First-principles data

[DFT-PBEsol] amorphous SiO2 with 2.1 OSiMe3 and 2.1 OH per nm², band of the bend of OH bonded to Si (mixed with the motion of the slab's own bonds; Si-O stretch of OH bonded to Si; one mode per cell), 1.5 nm² cell (remark: such values missed their lab check in r2SCAN+rVV10; one small patch, and a learned potential made the glass): harmonic wavenumber = 990 cm-1
[r2SCAN+rVV10] free-standing graphene sheet with a six-atom vacancy (one ring), N substituted at its 6 edge sites and one CO molecule on top, chemisorbed (remark: one such state, which may not be the lowest): largest displacement of an atom of the sheet = 0.23 Å, net spin moment = 0.00 μB